Computed values

[HSE] Ti2RuPt5 intermetallic (space group Pbam, no. 55), neutral vacant Pt site (Va_Pt) (site 3 of 3), 32-atom supercell, elemental reference states (remark: doubtful: it includes the strain energy of another functional's geometry): defect formation enthalpy ΔH_f = 2.7 eV
[MGGAC] zirconium titanium nitride (Zr3TiN4) (space group I4/mmm, no. 139), (100)-oriented surface, 11.2 Å thick film: work function Φ = 2.2 eV
[MS-PBEl] Mg2Pd intermetallic (space group I4/mcm, no. 140), (101)-oriented surface, 4.2 Å thick film (remark: doubtful): electronic DOS in a window of about ±0.2 eV centered on the Fermi energy = 0.447 states/eV per atom
[GGA-PBEsol] BaReF6 (space group R-3m), (11-20) surface, 11.2 Å film: maximum local spin moment = 1.687 Bohr magnetons
[SG4] SrCuSF(100) slab (space group P4/nmm, no. 129), 17.5 Å thick film: E_vac − E_VBM = 3.6 eV
[r2SCAN+rVV10] La2Y4Sn3O2 (space group I4/mmm), (101) surface, 9.1 Å film: E_vac − E_VBM = 2.7 eV
[GGA-PBEsol] CsCl-type NpAs (space group Pm-3m, no. 221), neutral vacant Np site (Va_Np), periodic cell with 32 atoms: electronic DOS in a window of about ±0.4 eV centered on the Fermi energy = 2.377 states/eV per atom, spin polarization near the Fermi level = 89.15 %, total spin magnetic moment of the cell = 55.99 Bohr magnetons, maximum local spin moment = 3.419 Bohr magnetons
[PBEsol+DMFT] FeCoPt4Ni2 intermetallic (space group I4/mmm, no. 139), (100)-oriented surface, 3.8 Å thick film: computed band-gap energy = 0.0 eV